formula & symmetry & theory & remark & formation energy [eV per atom] \\
\hline
tetragonal Ti-Mo-Ru compound Ti$_5$MoRu$_4$ & P4/mmm & r2SCAN+rVV10 & doubtful: it includes the strain energy of another functional's geometry & -0.69 \\